Calculated properties

monoclinic TiTaAl2 (C2/m, no. 12), lead atom occupying an aluminum lattice site (PbAl) (next to 4 Al, 5 Ta and 3 Ti), sublattice concentration 1/18 | PET-OMat-S (machine-learned potential) | energy of substitution 2.0 eV
MoSSe (P-3m1) | PBE+D3(BJ) | formation energy per atom -0.8 eV atom⁻¹
monoclinic NaLi3Ge8N12 (Cm, no. 8) | PET-OMat-S (machine-learned potential) | Hill-averaged shear modulus GH 83.37 GPa | VRH-averaged elastic modulus E 203.9 GPa | maximum zone-centre vibrational frequency of the computational cell 873.7 cm⁻¹ | ΔE_mix vs. Cmc21 LiGe2N3 and Cmc21 NaGe2N3 10.80 meV per atom | Poisson's ratio (Hill) 0.223 | longitudinal sound velocity vl (polycrystalline) 7.073 km s⁻¹
orthorhombic lanthanum orthotantalate (Cmc21, no. 36), chlorine atom occupying an oxygen lattice site (ClO) (site 2 of 4), sublattice concentration 1/16 | DFT-PBEsol | computed max. energy gap near EF 3.127 eV | computed E_gap (HOMO-LUMO) 0.000 eV
(11-20) trigonal InAl2P2As surface (P3m1, no. 156), 6.0 Å thick film | DFT-PBEsol | ionisation energy 5.4 eV
WMoO6 (P4/n), neutral Mo-on-W antisite, 32-atom cell | DFT-PBE | computed max. energy gap near EF 0.356 eV | computed E_gap (HOMO-LUMO) 0.356 eV
(0001) hcp cadmium metal surface (P63/mmc, no. 194), 13.2 Å thick film | DFT-PBEsol | specific surface energy 0.3 J m⁻²; vs experiment: Cd (phase not stated): mean surface energy 0.675 J/m² (563 to 573 K)
FeCo2, (001) film, about 8 Å thick ({0001} on the underlying hexagonal axes) | optB88-vdW | work function φ 4.9 eV
(010) monoclinic Al4AsSb3 surface (Cm, no. 8), 8.6 Å thick film | TPSS (remark: doubtful: it includes the strain energy of another functional's geometry) | specific surface energy 0.5 J m⁻²
(10-11) rhombohedral PtCu4 surface (R-3m, no. 166), 4.5 Å thick film | DFT (LDA) | electronic density of states near the Fermi level (within about 0.2 eV) 0.380 states/eV per atom
rhombohedral PbB2GeO6 (R-3, no. 148), silicon atom occupying a boron lattice site (SiB), sublattice concentration 1/8 | AM05 (remark: doubtful: it includes the strain energy of another functional's geometry) | energy of substitution 1.3 eV
(100) orthorhombic copper silver sulfide surface (Cmcm, no. 63), 5.8 Å thick film | SevenNet-0 (machine-learned potential) | specific surface energy 0.2 J m⁻²
(100) monoclinic Sc3In2N5 surface (C2/m, no. 12), 4.6 Å thick film | DFT-PBEsol | mean nearest-neighbor separation 2.116 angstrom | vertical distance between the film's topmost and bottommost nuclei 3.498 angstrom | minimum interatomic distance 2.030 angstrom
rock-salt tin antimonide | DFT (LDA) | electronic density of states near the Fermi level (within about 0.4 eV) 0.480 states/eV per atom
LiAgF2 (P3m1), Ni substituting for Ag, 1 in 9 | DFT-PBE | cell length a 3.158 angstrom | c-axis length 6.198 angstrom | average nearest-neighbor distance at the 4-coordinate dopant site 2.007 angstrom | change in average atomic volume -0.264 %
AlBN2 (P3m1), neutral N vacancy (next to 1 B), 36-atom cell | DFT-PBEsol | total spin moment per cell 1 μ_B | largest atomic spin magnetic moment 0.163 μ_B
(110) tetragonal Ti2HfCN2 surface (I4/mmm, no. 139), 8.8 Å thick film | PW91 (remark: doubtful: it includes the strain energy of another functional's geometry) | specific surface energy 1.2 J m⁻²
α-WB (I41/amd), (110) surface, 6.6 Å film | DFT-r2SCAN | specific surface energy 2.4 J m⁻²
CdSbSe3, neutral vacant antimony site (VSb) in a sheet, 30-atom supercell | DFT-PBEsol | work function φ 5.8 eV
Fe4Ni3 (C2/m), (110) surface, 3.9 Å film | DFT-PBE | work function φ 4.6 eV
monoclinic Si3Ge (Cc, no. 9) | PET-OMAD-S (machine-learned potential) | formation energy per atom 0.1 eV atom⁻¹
monoclinic Ti3Nb2CN4 (Cm, no. 8), tantalum atom occupying a niobium lattice site (TaNb) (next to 2 C and 4 N), 25% Ta doping | DFT-PBEsol | electronic density of states near the Fermi level (within about 0.4 eV) 0.396 states/eV per atom
(100) orthorhombic GeSiO4 surface (Cmmm, no. 65), 15.3 Å thick film | DFT-PBEsol (remark: doubtful: it includes the strain energy of another functional's geometry) | specific surface energy 1.3 J m⁻²
Al2O3 (R-3) | DFT-PBEsol | cell length a 4.820 angstrom | c-axis length 13.46 angstrom
ScInN2 (P3m1), Pb substituting for In (site 1 of 3), 1 in 9 | DFT-PBEsol | cell length a 3.255 angstrom | c-axis length 15.77 angstrom | average nearest-neighbor distance at the 6-coordinate dopant site 2.414 angstrom | change in average atomic volume 1.490 %
trigonal Hf3TaSe7Te (P3m1, no. 156), neutral vacant selenium site (VSe) (site 7 of 7), 36-site supercell, all Δμ = 0 relative to the elemental phases | rev-vdW-DF2 (remark: doubtful: it includes the strain energy of another functional's geometry) | formation energy E_f 3.9 eV
(11-20) hexagonal BaAgAs surface (P63/mmc, no. 194), 4.5 Å thick film | DFT-r2SCAN | mean nearest-neighbor separation 2.778 angstrom | vertical distance between the film's topmost and bottommost nuclei 2.177 angstrom | minimum interatomic distance 2.531 angstrom
(100) orthorhombic HfZr3N4 surface (Imm2, no. 44), 4.7 Å thick film | DFT-r2SCAN | electronic density of states near the Fermi level (within about 0.2 eV) 0.621 states/eV per atom
InGa3AsPSb2 (Cm), (010) surface, 4.2 Å film | DFT-PBEsol | computed energy band gap 1.3 eV
(10-10) rhombohedral HfZr surface (R-3m, no. 166), 4.5 Å thick film | DFT-PBE | electronic density of states near the Fermi level (within about 0.2 eV) 1.757 states/eV per atom
rhombohedral boron nitride, nanosheet, 3 ML | rev-vdW-DF2 | cleavage energy 0.4 J m⁻²
(010) orthorhombic tantalum(V) oxide surface (Cmmm, no. 65), 19.7 Å thick film | DFT-PBE | ionisation energy 5.6 eV